[GGA-PBEsol] triclinic Hg3Pb2Rb2S8 [P-1, #2] (remark: without LO-TO splitting): highest optical phonon frequency at Γ = 334 1/cm
[PET-OMat-S (machine-learned potential)] Gd2YMn4Sn4 [Immm] (remark: not the ground state; without LO-TO splitting): highest optical phonon frequency at Γ = 217 1/cm